First-principles data

a-In-Ga-O (In:Ga = 1:1) containing an O_i defect, at a site where it rests at charge 0 as a peroxide ion, with O bonded to Ga at 1.89 Å, In at 2.21 Å, and O bonded to In at 2.15 Å, Ga at 2.27 Å, In at 2.37 Å, Fermi level at the conduction band minimum, against ½O2 by HSE06 (relaxed in HSE06) (remark: a learned potential made the glass; not checked against measurements, and a related check on crystals missed; one site in one model) → defect formation energy E^f[X^q] for q = 0 1.41 eV, defect formation energy E^f[X^q] for q = -1 0.57 eV, defect formation energy E^f[X^q] for q = -2 -0.55 eV
reaction ZnFBr(g) + e⁻ → ZnBr⁺(g) + F⁻(g) + e⁻ by PBE0-D3(BJ)//ωB97X-D3(BJ) (remark: not checked against measurements) → minimum energy thermochemically required for the reaction at 0 K 10.46 eV
the gas-phase ligand exchange GaF3 + Zn(C2H5)2 → Ga(C2H5)F2 + Zn(C2H5)F by r2SCAN-D4//ωB97X-D3(BJ) (remark: not checked against measurements) → 298 K reaction enthalpy -60.6 kJ/mol
Co(iPr-dad) adsorbed on Si-terminated CoSi2(111), iPr-dad: 1,4-diisopropyl-1,4-diazabutadiene by optB88-vdW//rev-vdW-DF2 (remark: the same calculation in rev-vdW-DF2 missed its lab check) → ΔE_form (ref. Co(s), CH4(g), NH3(g), H2(g)) 5.27 eV
splitting of CH2OH* into CH2* + OH* on the mixed aluminum/rhodium-terminated RhAl(110) surface by optB88-vdW//rev-vdW-DF2 (remark: the same calculation in rev-vdW-DF2 missed its lab check) → transition-state energy relative to the adsorbed reactant 0.49 eV
cleavage of adsorbed SiH2OC(CF3)(CHC(CF3)(O)) into surface-bound hexafluoroacetylacetonate and SiH2 on the (211) face of rhodium, hfac: hexafluoroacetylacetonate by r2SCAN+rVV10//rev-vdW-DF2 (remark: not checked against measurements; the slab's lower magnetic state isn't used) → reaction energy with each species adsorbed separately -0.27 eV
amorphous InGaZnO4 surface at a coverage of 6.9 OH per nm², C atom (bonded to 3 H and Al; C-Al 1.95 Å) of intact adsorbed AlMe2Cl, 0.86 nm⁻² coverage by r2SCAN ΔSCF on r2SCAN+rVV10 geometries (remark: not checked against measurements; one small patch, and a learned potential made the glass; the surface is metastable, as it has a lower form; a bond of the surface opens) → C 1s XPS chemical shift vs. gas-phase Al(CH3)2Cl (its C bonded to 3 H and Al) -1.74 eV, initial-state part of the C 1s shift (relative to C bonded to 3 H and Al in gaseous AlMe2Cl) -0.94 eV, final-state (screening) part of the C 1s shift (relative to C bonded to 3 H and Al in gaseous AlMe2Cl) -0.80 eV
free-standing (110) slab of polar orthorhombic (Pca21) ZrO2 with 8 cation layers, P ∥ c, 3 H2O(ads) per face, 37 Å² cell by one-shot HSE06 on r2SCAN+rVV10 orbitals and geometries (remark: this method missed its lab check; sensitive to the arrangement of H; the k-mesh can miss a band edge) → ionization energy (IE) from the bulk VBM to the mean vacuum level of the two faces 6.62 eV
tetragonal Mo2N (space group I41/amd, #141), Mn_Mo by RPBE on r2SCAN geometries (remark: not checked against measurements; the host's order may not be its lowest; the perfect host can distort, which makes this less sure; the ideal crystal is unstable in this method; may not be converged with the cell's size) → solution energy of Mn relative to bulk Mn and bulk Mo -0.30 eV
5-fold site on the ScF3(100) surface, reaction Sc* + 3 F* + C2H6(g) → Sc vacancy + ScF2(C2H5)(g) + HF(g) at a top Sc atom (originally bonded to 5 F), A = 1.62 nm² per surface cell by ωB97M-V//r2SCAN+rVV10 (remark: r2SCAN+rVV10 missed its lab check on which materials etch; the vacancy's form may be peculiar to r2SCAN+rVV10) → overall reaction energy per atom removed 8.01 eV
the aqueous cleavage of the Ti-O bond of TiF3-OTi(OH)3 (a cluster model of TiO2) by OH⁻, 3 further explicit waters, etchant at 1 mol/L, hydrolysis by B3LYP-D4/C-PCM (remark: this method missed its lab check; the metal has fewer neighbors than in many solids, so may react far more easily than its film; the metal may hold too few waters; ωB97M-V's barriers on metals are below measured ones; forms with a further bridge, which can be much lower, were left out) → ΔG(lower → upper point) at T = 25 °C using the barrier-determining pair from ωB97M-V 47.8 kJ/mol
V_O with added S near the a-Al2O3/a-InGaZnO4 interface, 0.4 Å deep in a-Al2O3, measured from interface 2 by TASK (remark: one site in one model; the glass itself may hold the carrier; includes a wider rearrangement of the stack; its depth differs with its charge; the same calculation in HSE06 missed its lab check) → ε(+4/+2) − E_VBM, a-InGaZnO4 0.28 eV
[Bi(NH3)6(H2O)]³⁺ in aqueous solution, capped octahedral, singlet by B3LYP-D4/C-PCM with no outer waters → O-H bond distance (most positive H) 0.970 Å, ZPE correction 653.8 kJ/mol, coordination number of bismuth 7
tetragonal NbAs (space group I41md, #109), suspended (001)-oriented film, 0.59 nm in thickness,, 4 atomic layers thick, inequivalent surfaces, Nb-terminated top covered by an ordered nitrogen overlayer at 8.3 atoms nm⁻², T = 300 K, current ∥ the less conductive in-plane ⟨100⟩ axis by PBEsol on rescaled r2SCAN geometries (remark: not checked against measurements) → ballistic-limit G/W (chemical potential shift Δμ = -0.2 eV) 5.07 G₀/nm, ballistic-limit G/W (chemical potential shift Δμ = -0.1 eV) 6.03 G₀/nm, ballistic-limit G/W (chemical potential shift Δμ = +0.1 eV) 4.02 G₀/nm, ballistic-limit G/W (chemical potential shift Δμ = +0.2 eV) 3.30 G₀/nm
chlorinated rutile TiO2(110), with 2.6 terminal Cl and 2.6 bridging Cl per nm², surface Ti atom (bonded to 5 O; 2.7 Å below the surface's top heavy atom; one of 3 alike) by PBEsol ΔSCF on r2SCAN+rVV10 geometries (remark: its lab check passed, but had no case like this; its calibration, in a metal, may not carry over; less sure for a transition metal in a compound) → Ti 2p3/2 XPS binding energy on the vacuum scale with single-line experimental calibration 463.60 eV
organosilicate glass (SiCOH) with CH2 as a quarter of its bridges (modelled as Si32C16O48H32), reaction Si-O + NH3 → Si-NH2 + H-O of one molecule with one Si-O bond, at one 1.62 Å bond picked for a low transition state, with the attacked Si bonded to 4 O, and the leaving O to 2 Si at an angle of 135° to the bond, with the molecule beside it, before it reacts by r2SCAN+rVV10 (remark: the glass is a bond-switching model) → distance between the attacked Si and the leaving O 1.66 Å, Si(attacked)–N(molecule) distance 2.05 Å, N(molecule)–H(transferred) distance 1.02 Å, distance between the leaving O and the transferred H 2.59 Å
gas-phase dissociative ionization e⁻ + AsH2(OtBu) → AsH(OtBu) + H⁺ + 2 e⁻ by CCSD(T)//ωB97X-D3(BJ) (remark: not checked against measurements) → minimum energy thermochemically required for the reaction at 0 K 16.51 eV
gaseous PtHMe(cod), cod: 1,5-cyclooctadiene by ωB97M-V//PBE0-D3(BJ) → spin multiplicity of the ground state 1
elementary step SiCl2* + * → SiCl* + Cl* on C54-TiSi2(111) with Si termination by harmonic transition-state theory on r2SCAN+rVV10//rev-vdW-DF2 (remark: the same calculation in rev-vdW-DF2 missed its lab check on barriers; the saddle has no imaginary mode on a rigid slab; the surface itself rearranges) → log10 kf(200 °C) in s⁻¹ 5.7, log10 kf(300 °C) in s⁻¹ 6.8, log10 kf(400 °C) in s⁻¹ 7.6, log10 of the reverse rate coefficient in s⁻¹ per surface site at 300 °C, for unit coverages of the reacting species 8.6, log10 of the probability of reaction per surface impingement from the gas at 300 °C 0.0
WBr5* + SiI3* → WBr4* + SiBrI3* on tetragonal WSi2(112) (Si termination) by optB88-vdW//rev-vdW-DF2 (remark: this method puts whole depositions too far uphill; the surface itself rearranges; an adsorbate has partly split) → reaction energy with each species adsorbed separately -0.25 eV
elementary step cyclo[CH(CH2CH3)CH2CH2CH2CH2]* → cyclo[C(CH2CH3)CH2CH2CH2CH2]* + H* on the Ru(10-15) surface by RPBE//rev-vdW-DF2 (remark: the reactant is unbound in this method, so this means little) → transition-state energy relative to the adsorbed reactant 0.62 eV
gas-phase dissociation of the weakly bound complex C2H5I⁻ into CH3CHI and H⁻, parent molecule: iodoethane by ωB97M-V//ωB97X-D3(BJ) (remark: not checked against measurements) → energy change on dissociation at 0 K 4.21 eV
InGaZnO4 (R3m) with Sc on 25% of the Zn sites (3.1×10²¹ cm⁻³), crystal with Ga and Zn in separate layers, periodic array of neutral dopants, at the undoped r2SCAN lattice, no spin-orbit coupling by TASK on r2SCAN geometries (remark: not checked against measurements) → Fermi energy measured from the bottom of the conduction band in the dopant-free host with as many added electrons and a uniform neutralizing background 1.933 eV
clean Si(001)-2×1, band of the scissor of SiH2 bonded to two Ge (one mode per cell) at the reacting site after the step SiH2(g) → SiH2* (at the two atoms of one dimer (bare Ge and bare Ge)), 2.4 nm² cell by GGA-PBEsol (remark: not checked against measurements; the product may have lower forms) → IR band intensity per simulation cell (electric field along the surface normal) 56 km/mol
initially clean AlN(10-10) with 6.5 adsorbed HBr molecules per nm², reaction HBr(g) → HBr(surface, split or whole), A = 0.93 nm² per surface cell by RPBE//r2SCAN+rVV10 (remark: not checked against measurements) → mean ΔE_rxn from zero up to this coverage -2.28 eV, mean reaction energy between 4.3 nm⁻² and this coverage -1.08 eV
free pair of neutral silicon and indium atoms, lowest electronic state found, classical scattering, repulsive part of the potential, vs. center-of-mass energy by scalar-relativistic r2SCAN (remark: not checked against measurements) → transport cross section at 100 eV 3.82 Å², transport cross section at 300 eV 2.34 Å², transport cross section at 1000 eV 1.21 Å², transport cross section at 3000 eV 0.576 Å²
an O vacancy in amorphous In-Ga-Zn oxide (In:Ga:Zn = 1:3:6), 154-atom sample no. 1 by DD-PBE0 + transition-state theory with r2SCAN prefactors (remark: a learned potential made the glass; not checked against measurements) → activation energy Ea for diffusion of the defect with charge +2 between 100 and 400 °C 1.78 eV, log10 D0 (cm²/s), q = +2, 100–400 °C -0.2
clean tungsten (110) surface, reaction HfCp2Me2 → Hf(C5H5)2Me* + Me* (HfCp2Me2 = bis(cyclopentadienyl)dimethylhafnium) at a full inhibitor layer of acetylacetone (enol) (bound by Hacac → C5H7O2* + ½ H2; 2.7 per nm²), slab cell with a surface area of 1.48 nm² by optB88-vdW//r2SCAN+rVV10 (remark: not checked against measurements; from a constrained structure, not a true saddle; the inhibitors move aside, over an unknown barrier) → ETS − E(separated reactants) 1.70 eV, ΔE‡ (from the adsorbed state) 2.50 eV, change in transition-state energy due to the inhibitor (inhibited − uninhibited, most favorable site on each) 3.26 eV
4H-SiC (space group P63mc, #186), W_Si, 4H polytype, charge -1, spin 3/2, on the hexagonal site of Si, about C3v symmetry, nucleus: Si with 4 C at 1.85 to 1.90 Å, 3.13 Å from the atom with the most spin, mean of 3 alike by r2SCAN on HSE06 geometries (remark: the isotropic part lacks core polarization) → A_iso(²⁹Si) -8.05 MHz, anisotropic HF interaction constant b for ²⁹Si (defined by A∥ = a + 2b) -0.70 MHz
a-Si3N4 surface bearing 4.3 NH2 groups and 4.3 NH groups per nm², reaction N-H* + AlH3(NMe3) → N-AlH2(NMe3)* + H2 (AlH3(NMe3) = trihydrido(trimethylamine)aluminium), slab cell with a surface area of 1.16 nm² by HSE06-D3(BJ)//r2SCAN+rVV10 (remark: r2SCAN+rVV10 missed its lab check on barriers; its edge-sharing tetrahedra may be unusually reactive; one patch of a glass that a learned potential made; the slab has a lower form) → ΔE‡ (from the adsorbed state) 1.16 eV, ETS − E(separated reactants) -0.05 eV
•Si≡(Ge,O,Si) dangling bond near the interface of the HfO2/SiO2/Si0.5Ge0.5(001) stack with the Si0.5Ge0.5 strained to Si, 0.4 Å into the Si0.5Ge0.5 from interface 4, the lower (001) face of Si0.5Ge0.5 against SiO2, total charge 0, reaction: Si-H → bare Si + H in a nearby bond by HISS + transition-state theory with a kT/h prefactor (remark: one path at one site in one model; the bonds that change differ from those named; the same calculation in HSE06 missed its lab check) → log10 of the zero-point-energy-corrected forward reaction frequency in Hz (s⁻¹) at 125 °C -25.8, log10 of the zero-point-energy-corrected forward reaction frequency in Hz (s⁻¹) at 400 °C -9.8, log10 k_−1 (k_−1 in s⁻¹, reverse step, ZPE-corrected) at 125 °C -0.1, log10 k_−1 (k_−1 in s⁻¹, reverse step, ZPE-corrected) at 400 °C 5.4
Si substituting for Ni at the coincidence interface of Si-terminated NiSi2(111) with Si-terminated 3C-SiC(111), one antisite atom per 1.13 nm², matched at 9:13 surface cells, rotated by 13.9°, SiC strained by 2.9% and 2.9% by r2SCAN meta-GGA (remark: not checked against measurements; an idealized interface, with no sites tried inside the SiC; the conductor would break within itself first; includes a transfer of charge that parted faces wouldn't have) → free-surface segregation energy from a substitutional site in bulk NiSi2 (negative if bound) (antisite atom on the SiC fracture surface) -1.44 eV